At the DFT-HSE06 level, a Rb2RuCl5Br(100) slab (I4mm) (7.0 Å film) shows a maximum site-projected spin moment of 1.540 μB.

At the DFT-HSE06 level, PbCl2F (I4/mmm) shows a calculated energy gap of 1.61 eV.

At the DFT-PBEsol level, a Ru3CuAl2(10-10) slab (P-3m1) (10.9 Å film) shows a surface formation energy of 2.52 J m-2.

At the DFT-PBEsol level, a neutral missing Ni atom (VNi) (next to 7 Cu, 1 Ni and 4 Pt) in Pt4Ni3Cu9 (Amm2) (32-atom cell) shows a density of states within about 0.4 eV of the Fermi energy of 0.938 states/eV per atom, a M_tot per cell of 0.000 μB and a maximum site-projected spin moment of 0.000 μB.

According to DFT-HSE06, WFePt2 (P4/mmm) has a calculated energy gap of 0.00 eV.

At the DFT-r2SCAN level, a neutral Cu vacancy in CuSO4 (Pnma) (48-atom cell, from the pure elements) (remark: not the ground state) shows a formation enthalpy of 3.77 eV.

At the DFT (LDA) level, TiMo2S3Se3 (Cm) shows a formation energy of -0.97 eV per atom.

At the r2SCAN+D3(BJ)-ATM level, a Sc6SiSe5(010) slab (C2/m) (17.2 Å film) shows a calculated energy gap of 0.00 eV.